Simulation summary

[r2SCAN+rVV10] Ba₂MnIn₂O₆ (space group R3̄m, #166): magnetization M = 0.27 μ_B/atom
[r2SCAN] Fe2Sn (space group P-3m1), spins ferromagnetic: magnetization M = 1.54 μ_B/atom
[PBEsol] Sc₄RhCo₂Hg (space group R3̄m, #166), -1.2% biaxial strain in the (0001) plane: magnetization M = 0.04 μ_B/atom
[PBEsol] Cr₃Al₄ (space group I4/mmm, #139), -0.8% biaxial strain in the (001) plane: magnetization M = 0.27 μ_B/atom
[LDA] Fe₂CoNi₃ (space group P2/m, #10): magnetization M = 1.41 μ_B/atom
[HSE06] NbCoSe₂ (space group P4̄m2, #115): magnetization M = 0.21 μ_B/atom
[vdW-DF-C09] Cs₂BaIrO₄ (space group I4̄m2, #119) (remark: not the ground state): magnetization M = 0.00 μ_B/atom
[PBEsol] UNi4In (space group F-43m): magnetization M = 0.00 μ_B/atom
[GAM] Sr₂CuF₈ (space group C2/m, #12): magnetization M = 0.10 μ_B/atom
[r2SCAN] Sc₂RuFeO₆ (space group P4/mmm, #123): magnetization M = 0.58 μ_B/atom
[r2SCAN] Ba5Ni2VO10 (space group I4/mmm): magnetization M = 0.23 μ_B/atom
[WC] Ir₂CoPt (space group P4mm, #99), spins up-down-up-down: magnetization M = 0.00 μ_B/atom
[HSE06] MoMnGaC (space group P3̄m1, #164): magnetization M = 0.78 μ_B/atom
[r2SCAN] double perovskite Ba₂CuOsO₆, -3% biaxial strain in the (001) plane: magnetization M = 0.15 μ_B/atom
[M08-SO] BaFeSO₆ (space group P312, #149): magnetization M = 0.22 μ_B/atom
[r2SCANh] Cu₂NiO₂ (space group C2/c, #15), spins parallel: magnetization M = 0.40 μ_B/atom
[HSE06] RuCo₆Ag₃ (space group P3m1, #156): magnetization M = 1.43 μ_B/atom
[AM05] Co₂PtNi₃ (space group P3m1, #156), -2.4% biaxial strain in the (0001) plane: magnetization M = 0.92 μ_B/atom
[WC] TiMn2Al (space group P4/mmm): magnetization M = 0.73 μ_B/atom
[PBEsol+SOC] DyCu₂Si₂ (space group I4/mmm, #139), -1% uniaxial strain along [001]: magnetization M = 0.92 μ_B/atom
[rVV10] CsTiS₂ (space group R3m, #160): magnetization M = 0.24 μ_B/atom
[PBEsol+U] BaSrMnO₄ (space group I4mm, #107): magnetization M = 0.00 μ_B/atom
[PBEsol] FeIrAs (space group P6̄2m, #189): magnetization M = 0.74 μ_B/atom
[PBEsol] Ta₃Co₇MoAl (space group P3m1, #156): magnetization M = 0.04 μ_B/atom